Nb5Pd4Au in P4/mmm, (110) surface, 7.9 Å film / LDA (remark: doubtful: it includes the strain energy of another functional's geometry) / surface formation energy 2.63 J/m^2
Cd2HgO3(010) in Imm2, 5.4 Å slab / GGA-PBEsol / surface formation energy 0.80 J/m^2
La2P3Pd4(100) in I-4m2, 4.2 Å slab / mBEEF (remark: doubtful: it includes the strain energy of another functional's geometry) / surface formation energy 1.19 J/m^2
TaAu5 in C2/m, (100) surface, 17.9 Å film / vdW-DF3-opt1 (remark: doubtful: it includes the strain energy of another functional's geometry) / surface formation energy 1.21 J/m^2
K2TlBr3 in Immm, (001) surface, 13.9 Å film / MACE-MPA-0 (machine-learned potential) / surface formation energy 0.23 J/m^2
CoPt2Ni in P4/mmm, (110) surface, 3.8 Å film / rVV10+SOC (remark: doubtful: it includes the strain energy of another functional's geometry) / surface formation energy 2.21 J/m^2
MgScGa in P-62m, (10-10) surface, 12.0 Å film / r²SCAN / surface formation energy 1.47 J/m^2
A-type yttrium sesquioxide(10-11), 11.1 Å slab / r²SCAN / surface formation energy 2.06 J/m^2 [experiment: Y2O3 (cubic, Ia-3): mean surface energy 1.66 J/m² (surface enthalpy)]
Sc2PtSn in P21/m, (010) surface, 8.8 Å film / r2SCAN+SOC (remark: doubtful: it includes the strain energy of another functional's geometry) / surface formation energy 1.40 J/m^2
potassium cuprate(III) (KCuO2) in Cmcm, (100) surface, 4.5 Å slab / GAM (remark: doubtful: it includes the strain energy of another functional's geometry) / surface formation energy 0.24 J/m^2
bismuth oxyselenide (Bi2O2Se) in C2/c, (100) surface, 8.3 Å slab / HISS+SOC (remark: doubtful: it includes the strain energy of another functional's geometry) / surface formation energy 0.10 J/m^2
GaMoO4F in P4/nmm, (100) surface, 13.6 Å film / GGA-PBEsol / surface formation energy 0.41 J/m^2
AgLa2NiZn(001) in P2_1/m, 6.9 Å slab / r²SCAN / surface formation energy 0.77 J/m^2
TaCo4Al3 in I4/mmm, (100) surface, 4.1 Å film / r²SCAN / surface formation energy 2.36 J/m^2
Al4NbNi2Ta(010) in Cm, 5.6 Å slab / BEEF-vdW (remark: doubtful: it includes the strain energy of another functional's geometry) / surface formation energy 1.99 J/m^2
BeZn2SeTe2 in P3m1, (11-20) surface, 6.1 Å film / BEEF-vdW (remark: doubtful: it includes the strain energy of another functional's geometry) / surface formation energy 0.33 J/m^2
Mn4ZnGaC2 in P-6m2, (11-20) surface, 4.3 Å film / GGA-PBEsol / surface formation energy 2.38 J/m^2
Sr2FeReO6 in I4/m, (100) surface, 11.0 Å film / GGA-PBEsol (remark: doubtful) / surface formation energy 1.13 J/m^2
Ta8Cr in I4/mmm, (110) surface, 13.8 Å film / r2SCAN+rVV10 / surface formation energy 2.85 J/m^2
rock-salt scandium monoselenide(110), 15.3 Å slab / GGA-PBEsol / surface formation energy 0.92 J/m^2
Cr3Rh4(100) in I4/mmm, 6.6 Å slab / PET-OMat-S (machine-learned potential) / surface formation energy 2.37 J/m^2
Cd4MnS4Se(100) in I-4, 4.6 Å slab / MACE-MPA-0 (machine-learned potential) / surface formation energy 0.50 J/m^2
CGe2(110) in I4_1/amd, 3.7 Å slab / HISS (remark: doubtful: it includes the strain energy of another functional's geometry) / surface formation energy 1.85 J/m^2
CuIn2PSe2(100) in I-4m2, 4.1 Å slab / LDA (remark: doubtful: it includes the strain energy of another functional's geometry) / surface formation energy 0.52 J/m^2
Cu2La3Ni7(100) in C2/m, 4.1 Å slab / HISS (remark: doubtful: it includes the strain energy of another functional's geometry) / surface formation energy 1.23 J/m^2
Al5CoCu2Ni2(110) in P4mm, 4.1 Å slab / PET-OMat-S (machine-learned potential) / surface formation energy 1.43 J/m^2
C5Ta2WZr2(100) in C2/m, 13.8 Å slab / PET-MAD-S 1.6 (machine-learned potential) / surface formation energy 3.49 J/m^2
AuBaMg(101) in P4/nmm, 11.9 Å slab / WC (remark: doubtful: it includes the strain energy of another functional's geometry) / surface formation energy 0.67 J/m^2
AgAuPdSn in P3m1, (11-20) surface, 4.6 Å film / TM (remark: doubtful: it includes the strain energy of another functional's geometry) / surface formation energy 1.12 J/m^2
KRuO4 in I41/a, (001) surface, 12.6 Å film / MACE-MPA-0 (machine-learned potential) / surface formation energy 0.13 J/m^2
AlTa(10-10) in P6_3/mmc, 12.6 Å slab / HISS (remark: doubtful: it includes the strain energy of another functional's geometry) / surface formation energy 2.26 J/m^2
moly disilicide (MoSi2) in Pnma, (001) surface, 12.5 Å slab / r²SCAN / surface formation energy 2.77 J/m^2